Relaxed structures from a DFT study of N on O's site next to a vacancy of O in HfSiO4 (I41/amd)

They can include metastable forms, forms that only their symmetry keeps from distorting, and reference structures, such as a clean host or a free molecule. Many lattices were held, and may come from another functional. Learned potentials proposed many of the starting structures, and made any amorphous part.

A supercell with the defect (30 Hf, 1 N, 118 O and 30 Si atoms, charge +3), relaxed in r2SCAN:
179
Lattice="9.8718 3.2906 8.9562 3.2906 -9.8718 -8.9562 -3.2906 9.8718 -8.9562" pbc="T T T"
Si -0.062 1.724 -15.723
O 1.176 -1.583 -15.296
O 1.189 1.56 -14.708
Hf 3.282 1.651 -14.208
O 3.284 -0.413 -13.786
O 0.001 3.724 -13.132
Si 3.282 -1.615 -12.691
Hf 0.001 1.652 -12.698
O 2.077 -4.864 -12.28
O 2.067 1.661 -12.312
O 4.498 1.662 -12.289
O 2.07 -1.605 -11.609
O 4.504 -1.609 -11.622
Si 3.295 -4.803 -11.222
Si 3.279 1.676 -11.219
Hf 0.005 4.931 -11.181
O 0 0.424 -10.779
O 6.597 0.427 -10.801
O 0.024 2.856 -10.795
O 6.586 2.867 -10.805
O 3.299 -6.014 -10.124
O 3.297 -3.629 -10.113
O 3.275 0.473 -10.126
O 3.3 2.891 -10.133
Hf 3.443 -7.953 -9.763
Hf 3.289 -1.577 -9.699
Si 0.01 1.646 -9.709
Si 6.592 1.644 -9.725
Hf 3.293 4.94 -9.688
O 5.698 4.903 -9.355
O 1.218 -1.681 -9.264
O 5.361 -1.633 -9.29
O -1.205 4.934 -9.268
O 1.241 4.951 -9.274
O 7.833 1.637 -8.67
O -1.329 8.328 -8.691
O 5.358 -4.921 -8.621
O 5.39 1.644 -8.629
O 1.224 1.673 -8.624
Hf 3.306 -4.812 -8.191
Si 6.57 -1.656 -8.205
Hf 3.301 1.671 -8.221
Si 0.013 4.959 -8.202
N 9.507 3.814 -8.092
Si 6.713 4.793 -8.118
O 3.325 -6.894 -7.798
O 3.285 -2.794 -7.783
O 3.289 -0.381 -7.789
O 3.37 3.749 -7.812
O 3.358 6.152 -7.811
O 6.687 6.088 -7.158
O 6.565 -2.866 -7.123
O 6.575 -0.444 -7.125
O 0.019 3.75 -7.114
O -0.024 6.184 -7.136
O 6.514 3.654 -7.022
Hf 6.566 -4.932 -6.72
Si 3.287 -1.586 -6.701
Hf 6.551 1.59 -6.687
Hf 0 1.696 -6.743
Si 3.325 4.952 -6.713
Hf 0.012 8.248 -6.707
O 2.027 -4.854 -6.295
O 4.476 -4.868 -6.296
O 8.646 1.596 -6.302
O 2.064 1.687 -6.299
O 4.499 1.65 -6.3
O 2.098 8.219 -6.312
O 4.548 8.255 -6.314
O 2.091 4.944 -5.659
O 8.63 4.989 -5.654
O 8.653 -1.66 -5.632
O 2.061 -1.598 -5.631
O 4.496 -1.62 -5.622
O 4.529 4.978 -5.624
Si 3.256 -4.902 -5.22
Hf 6.573 -1.662 -5.218
Si 3.281 1.668 -5.226
Si 9.86 1.659 -5.213
Hf 6.574 4.915 -5.173
Hf 0.009 4.967 -5.226
Si 3.322 8.227 -5.236
O 6.573 7.157 -4.891
O 6.552 -6.152 -4.817
O 6.579 -3.726 -4.808
O 6.584 0.418 -4.802
O -0.039 0.499 -4.827
O -0.046 2.902 -4.758
O 6.609 2.856 -4.764
O -0.017 7.043 -4.82
O 9.874 -3.733 -4.186
O 9.897 0.437 -4.151
O 3.302 7.016 -4.153
O 3.227 -3.709 -4.115
O 3.289 0.455 -4.144
O 3.306 2.88 -4.145
O 9.835 2.874 -4.147
O 3.345 9.437 -4.149
Si 6.546 -4.94 -3.738
Hf 3.298 -1.619 -3.719
Hf 9.878 -1.633 -3.748
Si 6.609 1.624 -3.714
Si -0.031 1.673 -3.704
Hf 3.29 4.954 -3.727
Si 6.578 8.139 -3.628
O 5.368 -1.667 -3.315
O 7.808 -1.666 -3.308
O 1.236 -1.469 -3.264
O 1.219 5.003 -3.332
O 5.377 4.956 -3.306
O 7.794 4.969 -3.319
O 7.77 -4.936 -2.651
O 5.355 -4.93 -2.64
O 1.214 1.649 -2.644
O 5.389 1.625 -2.647
O 7.818 1.602 -2.633
O 5.356 8.068 -2.578
O 7.8 8.054 -2.578
Hf 9.803 -4.968 -2.387
Hf 3.351 1.649 -2.261
Si 6.584 -1.665 -2.242
Hf 9.881 1.639 -2.221
Si 6.591 4.905 -2.225
Hf 3.27 8.214 -2.23
O 9.955 -2.918 -1.853
O 3.232 -2.855 -1.813
O 9.867 -0.459 -1.847
O 3.328 -0.41 -1.825
O 3.268 3.718 -1.825
O 3.272 6.148 -1.825
O 6.587 -2.881 -1.161
O 6.569 -0.459 -1.151
O 6.605 3.677 -1.172
O 6.568 10.286 -1.223
O 6.581 6.089 -1.116
Si 9.883 -1.688 -0.797
Si 3.236 -1.625 -0.751
Hf 6.603 1.614 -0.739
Si 3.285 4.934 -0.746
Hf 6.578 8.118 -0.697
O 2.102 1.639 -0.33
O 8.669 1.582 -0.301
O 4.528 1.659 -0.343
O 4.506 8.22 -0.308
O 11.547 -5.427 0.163
O 4.447 -1.665 0.343
O 8.668 -1.707 0.291
O 11.094 -1.662 0.296
O 4.5 4.92 0.326
O 8.669 4.944 0.33
Hf 6.555 -1.647 0.728
Si 3.332 1.652 0.744
Hf 6.579 4.883 0.738
Si 9.881 1.596 0.775
Hf 6.538 11.367 0.815
O 6.581 0.405 1.16
O 6.591 2.831 1.158
O 6.583 6.966 1.176
O 6.579 9.377 1.165
O 3.316 0.429 1.805
O 3.289 2.864 1.819
O 9.877 2.862 1.811
O 9.88 0.404 1.919
Hf 9.871 -1.73 2.1
Si 6.581 1.62 2.238
Si 6.579 8.167 2.262
O 5.352 4.918 2.629
O 7.8 4.924 2.627
O 5.364 1.625 3.312
O 7.805 1.637 3.311
O 7.801 8.215 3.32
Hf 9.866 1.809 3.674
Si 6.575 4.929 3.68
O 6.57 3.716 4.767
O 9.881 -0.148 4.854
Hf 6.566 1.629 5.212
O 8.623 1.801 5.671
Si 9.868 0.952 6.224
O 8.675 4.917 6.429
